Calculated properties

Calculations on tetragonal Nb₄Co₃PtSi₈ in I4̄2m with PET-OMat-S (machine-learned potential) yield a GH of 99.88 GPa, a modulus of elasticity (Hill average) of 249.0 GPa, a c11 of 330.6 GPa, a c12 of 80.43 GPa, a c13 of 98.97 GPa and a c33 of 259.9 GPa.

With r2SCAN meta-GGA, we obtain for Zr8Ni in I4/mmm an atomic volume of 21.4 Å^3/atom.

With MACE-MPA-0 (machine-learned potential), we obtain for tetragonal GeMg₄O₅ in I4/mmm (pressure: 10 GPa) an atomic volume of 10.1 Å^3/atom.

Calculations on trigonal SiSe₂ (silicon diselenide) in P3̄m1 with r2SCAN+D3(BJ) yield a GH of 29.16 GPa, a modulus of elasticity (Hill average) of 71.34 GPa, an E − E(I4̄2d) of 101.0 meV/atom and a Poisson's ratio (Hill) of 0.223.

With SevenNet-0+D3(BJ) (machine-learned potential), we obtain for tetragonal SrLa₂Se₂F₄ in I4/mmm a formation energy per atom of -3.38 eV per atom.

With rMS-RPBEl, we obtain for trigonal Co₆NiTa₂V₂ in P3m1 (ε_biax = -1.5% in the (0001) plane) a D(E) averaged from about 0.4 eV below to about 0.4 eV above EF of 0.838 states/eV per atom.

Calculations on trigonal CdSb₂ in P3̄m1 with DFT-LDA (remark: doubtful) yield a ⟨vF⟩ of 7.828 10⁵ m/s.

With r2SCAN-L, we obtain for tetragonal PuSi₃ in P4/mmm a total magnetic moment per atom of 0.00 μB per atom.

Calculations on Ti8Ge in I4/mmm with PET-MAD-S 1.6 (machine-learned potential) yield a c44 of 63.72 GPa, a Poisson's ratio (Hill) of 0.306, a longitudinal wave speed cL in a polycrystal of 5.607 km s⁻¹, a S-wave velocity of the polycrystalline material of 2.966 km s⁻¹ and a θD from elastic constants of 385.9 K.

Calculations on carbon dioxide phase III with HSE06+D3 (remark: doubtful: two programs disagree under rev-vdW-DF2) yield a lattice constant c of 6.561 Å.

Calculations on orthorhombic KMn₂Cl₇ in Cmmm with r2SCAN+rVV10 (remark: not the ground state; doubtful: it includes the strain energy of another functional's geometry) yield a formation energy per atom of -1.51 eV per atom.

With r2SCAN meta-GGA, we obtain for tetragonal Ag₂CoAl₃ in P4/mmm a calculated bandgap of 0.00 eV.